Compound; Space group; Functional; Result
Mo3W3CoIr; R3; SCAN; "density of states within about 0.4 eV of the Fermi level 0.945 states/eV per atom; spin polarisation near the Fermi level -6.06 %; largest spin moment on one atom 1.771 μB"
C14 Laves phase CaLi2; P63/mmc; vdW-DF-cx; density of states within about 0.4 eV of the Fermi level 0.707 states/eV per atom